clean monoclinic HfO2(-111) slab, C atom (bonded to H and 2 C; one of 5 alike) of intact adsorbed aniline, at a coverage of 0.76/nm² by HSE06 ΔSCF on r2SCAN+rVV10 geometries (remark: not checked against measurements) -> core-level C 1s binding-energy shift (relative to C bonded to H and 2 C in gaseous aniline, 1.39 and 1.40 Å from its heavy neighbours) 0.15 eV